Simulation summary

Q: What does r2SCAN+rVV10 give for Gd-substituted polar orthorhombic Hf0.5Zr0.5O2 with Gd on 6.25% of cation sites and 1.56% of the O sites vacant to compensate it ((001) film biaxially strained by -1%, one Hf15Zr15Gd2O63 SQS, P reversal in 32 f.u., lowest path found, path unconstrained) (remark: not checked against measurements)?
A: The barrier height for polarization switching is 31.8 meV per formula unit.

Q: What does GGA-PBEsol give for wurtzite AlN with B on 12.5% of the cation sites and Y on 12.5% of the cation sites (stress-free, one quasi-random Al36B6Y6N48 cell, lowest unconstrained path found for polarization reversal in 48 formula units) (remark: not checked against measurements)?
A: The barrier height for polarization switching is 52.4 meV per formula unit.

Task: estimate the r²SCAN result for Ba-substituted polar orthorhombic HfO2 with Ba on 3.12% of cation sites and 1.56% of the O sites vacant to compensate it ((001) film biaxially strained by +2%, one Hf31BaO63 SQS, P reversal in 32 f.u., lowest path found, path unconstrained) (remark: not checked against measurements; the path passes a structure below both polar states; its saddle is one of uniform reversal).
Answer: barrier height for polarization switching 17.1 meV per formula unit

Task: estimate the GGA-PBEsol result for polar orthorhombic (Pca21) Hf0.5Zr0.5O2 ((001) film at -2% biaxial strain, one quasi-random Hf16Zr16O64 cell, lowest unconstrained path found for polarization reversal in 32 formula units) (remark: not checked against measurements; the path passes a structure below both polar states).
Answer: barrier height for polarization switching 28.1 meV per formula unit